Simulation summary

[r2SCAN+rVV10] bare Cu(111), surface Cu atom (bonded to 9 Cu, and to Ru of the adsorbate; 0.2 Å below the adsorbate-free surface's top heavy atom) beside the adsorbed product of the step RuCp2 → Ru(C5H5)* + C5H5*, coverage 1.14 per nm² (remark: the product may have lower forms): shortest bond length Cu-Cu = 2.38 Å, longest bond length Cu-Cu = 2.66 Å, bond length Cu-Ru (to the adsorbate) = 2.35 Å